{"formula": "ordered Ta0.25Nb0.75N", "sg": "P-6m2", "xc": "vdW-DF-cx", "DOS near EF (about ±0.4 eV) [states/eV per atom]": 0.114}
{"formula": "ordered Hf0.2Zr0.8N", "sg": "R-3m", "case": "Sn_Zr (site 1 of 2), 8.33% Sn-doped", "xc": "GGA-PBE", "DOS near EF (about ±0.4 eV) [states/eV per atom]": 0.302}
{"formula": "Ti4C3N", "sg": "R-3m", "case": "v_C (q = 0) (site 2 of 2), calculated in a cell of 32 atoms", "xc": "r²SCAN", "DOS near EF (about ±0.4 eV) [states/eV per atom]": 0.260}
{"formula": "A15 Ta3Sb", "xc": "GGA-PBE", "DOS near EF (about ±0.4 eV) [states/eV per atom]": 0.471}